Calculated properties

| Compound | Space group | Method | Remark | ΔE_mix vs. P-62m HfCuGa and P-62m TiCuGa [meV atom⁻¹] |
|---|---|---|---|---|
| Hf₂TiCu₃Ga₃ | #38 | OFR2 | doubtful: it includes the strain energy of another functional's geometry | 2.777 |